DFT results

When Sc4Mg3Ni (P4/mmm) is calculated with r2SCAN, the imaginary part of the interband dielectric function at 0.5 eV is 53, the imaginary part of the interband dielectric function at 0.75 eV is 40, the imaginary part of the interband dielectric function at 1 eV is 31, the imaginary part of the interband dielectric function at 1.25 eV is 24, the imaginary part of the interband dielectric function at 1.5 eV is 17 and the imaginary part of the interband dielectric function at 2 eV is 12.
We ran r2SCAN on YRe4Si2 (P4_2/mnm) and found that its 4d orbital population per Y atom (occupied states) is 2.2, its centroid of the occupied Y 4d PDOS (EF = 0) is -2.87 eV, its 5d orbital population per Re atom (occupied states) is 6.0, its centroid of the occupied Re 5d PDOS (EF = 0) is -3.08 eV, its 3p orbital population per Si atom (occupied states) is 2.9 and its centroid of the occupied Si 3p PDOS (EF = 0) is -4.12 eV.